According to r2SCAN+rVV10, the (110) surface plane of AlW in Fd3̄m, no. 227 (8.8 Å slab) has a WF of 4.81 eV.

At the r2SCAN+rVV10 level, the (101) surface plane of Cu₅Co₂ in I4/mmm, no. 139 (10.0 Å slab) shows a WF of 4.54 eV.

At the HSE06 level, the (101̄0) surface plane of In₅Sr in P6/mmm, no. 191 (17.9 Å slab) shows a WF of 4.01 eV.

At the vdW-DF-C09 level, the (100) surface plane of Ga₅Mn₂Ti in I4/mmm, no. 139 (3.8 Å slab) shows a WF of 4.33 eV.

According to rev-vdW-DF2, a thin (101̄1)-oriented layer of W₃Te₄ (approximately 14 Å thick, with Se on the outermost Te sites) has a WF of 4.92 eV.

At the PBEsol level, the (100) surface plane of Rh₃FeSc₄ in I4/mmm, no. 139 (8.9 Å slab) shows a WF of 4.11 eV.

According to r²SCAN, a thin (101̄0)-oriented layer of AlTaTi (slab thickness of about 8 Å) has a WF of 3.95 eV.

At the LDA level, the (100) surface plane of MoSc₂Si₂ in P4/mbm, no. 127 (13.3 Å slab) shows a WF of 3.94 eV.

At the rMS-RPBEl level, a thin (111)-oriented layer of Mn₃Sb (approximately 9 Å thick, with Fe on the outermost Mn sites) shows a WF of 4.17 eV.

According to MS1, a thin (100)-oriented layer of AuSrP (with a thickness of about 8 Å, orientation given in the ordered crystal's own axes) has a WF of 3.06 eV.

According to TM, a thin (101̄0)-oriented layer of AlSr (slab thickness of about 12 Å) has a WF of 2.76 eV.

According to HSE06, the (100) surface plane of NbTa₄Ge₃ in I4/mcm, no. 140 (10.1 Å slab) has a WF of 4.46 eV.